Simulation summary

Ba10Bi4O3 (I4/mmm), Pb substituting for Bi (9-fold site), 1 in 8 | r2SCAN | electronic density of states near the Fermi level (within about 0.4 eV): 0.438 states/eV per atom